When the HCP Ru (0001)/rock-salt TiN (001) (6 atomic planes)/HCP Ru (0001) stack (bottom-to-top order, 16:11:16 commensurate interface supercell (surface cells per layer), max. strain 2.1%, layer-to-layer twist of close-packed rows 4°, then 4°) is calculated with r²SCAN (remark: an idealized interface; a lower structure may exist), the net charge per unit area of the bottom Ru from Bader analysis is -1.4 e/nm², the net Bader charge per unit area of the TiN is 2.7 e/nm² and the net Bader charge of the upper Ru normalised to interface area is -1.4 e/nm².
We ran r²SCAN on the hcp Ru(0001) / 3 atomic planes of N-terminated rock-salt TiN(111) / fcc Rh(111) junction (bottom-to-top order, 9:7:9 commensurate interface supercell (surface cells per layer), max. strain 1.4%, layer-to-layer twist of close-packed rows 19°, then 19°) (remark: an idealized interface) and found that its net charge per unit area of the bottom Ru from Bader analysis is 6.8 e/nm², its net Bader charge per unit area of the TiN is -9.7 e/nm² and its net Bader charge of the upper Rh normalised to interface area is 2.9 e/nm².
We ran r²SCAN on the Ru(0001)/OsSi(110) junction between hcp Ru and CsCl-type OsSi (bottom layer first, 15 lower to 8 upper surface cells, strain at most 1.2%, close-packed rows parallel) (remark: an idealized interface) and found that its net charge per unit area of the bottom Ru from Bader analysis is -0.8 e/nm² and its net Bader charge per unit area on the top OsSi is 0.8 e/nm².
We ran r²SCAN on the hcp Ru(0001) / Mo-terminated W5Si3-type Mo5Si3(110) junction (stacking from bottom to top, 16:3 coincidence cell, strain ≤ 1.3%, close-packed rows rotated by 9° from one crystal to the next) (remark: an idealized interface; a lower structure may exist) and found that its net charge per unit area of the bottom Ru from Bader analysis is -5.4 e/nm² and its net Bader charge per unit area on the top Mo5Si3 is 5.4 e/nm².
When the hcp Ru(0001) / D513 Pd2Al3(11-20) junction (bottom layer first, 12 lower to 2 upper surface cells, strain at most 2.4%, close-packed rows parallel) is calculated with r²SCAN (remark: an idealized interface), the net charge per unit area of the bottom Ru from Bader analysis is -4.8 e/nm² and the net Bader charge per unit area on the top Pd2Al3 is 4.8 e/nm².
When the hcp Ru(0001) / Al3-terminated C15 Al2Ca(111) junction (bottom layer first, 4 lower to 1 upper surface cells, strain at most 2.2%, close-packed rows parallel) is calculated with r²SCAN (remark: an idealized interface), the net charge per unit area of the bottom Ru from Bader analysis is -13.1 e/nm² and the net Bader charge per unit area on the top Al2Ca is 13.1 e/nm².
When the hcp Ru(0001) / 3 atomic planes of Ta-terminated rock-salt TaN(111) / fcc Rh(111) junction (bottom-to-top order, 4:3:4 commensurate interface supercell (surface cells per layer), max. strain 0.3%, layer-to-layer twist of close-packed rows 30°, then 30°) is calculated with r²SCAN (remark: an idealized interface), the net charge per unit area of the bottom Ru from Bader analysis is -5.9 e/nm², the net Bader charge per unit area of the TaN is 12.8 e/nm² and the net Bader charge of the upper Rh normalised to interface area is -6.9 e/nm².
When the hcp Ru(0001) / ThSi2-type LaSi2(100) junction (listed from the bottom up, matched at 30:3 surface cells, strained by up to 1.5%, each crystal's close-packed rows turned from the last one's by 26°) is calculated with r²SCAN (remark: an idealized interface), the net charge per unit area of the bottom Ru from Bader analysis is -4.1 e/nm² and the net Bader charge per unit area on the top LaSi2 is 4.1 e/nm².
When the hcp Ru(0001) / Al-terminated Cmmm Al2Ti(001) junction (stacking from bottom to top, 15:4 coincidence cell, strain ≤ 1.8%, close-packed rows rotated by 13° from one crystal to the next) is calculated with r²SCAN (remark: an idealized interface), the net charge per unit area of the bottom Ru from Bader analysis is -9.8 e/nm² and the net Bader charge per unit area on the top Al2Ti is 9.8 e/nm².
When the hcp Ru(0001) / 6 atomic planes of Ta-terminated anti-CdI2-type Ta2N(0001) / hcp Ru(0001) junction (bottom-to-top order, 9:7:9 commensurate interface supercell (surface cells per layer), max. strain 0.2%, layer-to-layer twist of close-packed rows 19°, then 19°) is calculated with r²SCAN (remark: an idealized interface), the net charge per unit area of the bottom Ru from Bader analysis is -5.4 e/nm², the net Bader charge per unit area of the Ta2N is 10.8 e/nm² and the net Bader charge of the upper Ru normalised to interface area is -5.4 e/nm².
When the hcp Ru(0001) / L12 Al3Sc(111) junction (listed from the bottom up, matched at 13:3 surface cells, strained by up to 1.3%, each crystal's close-packed rows turned from the last one's by 16°) is calculated with r²SCAN (remark: an idealized interface), the net charge per unit area of the bottom Ru from Bader analysis is -9.6 e/nm² and the net Bader charge per unit area on the top Al3Sc is 9.6 e/nm².
When the hcp Ru(0001) / 4 atomic planes of bcc Ta(110) / CsCl-type NiAl(110) junction (bottom-to-top order, 15:12:8 commensurate interface supercell (surface cells per layer), max. strain 2.5%, layer-to-layer twist of close-packed rows 4°, then 4°) is calculated with r²SCAN (remark: an idealized interface), the net charge per unit area of the bottom Ru from Bader analysis is -5.2 e/nm², the net charge per unit area of the Ta from Bader analysis is 7.4 e/nm² and the net Bader charge per unit area on the top NiAl is -2.2 e/nm².